{"formula": "ThCu2As2", "sg": "No. 62", "xc": "r²SCAN+rVV10", "net moment [μB per atom]": 0.0}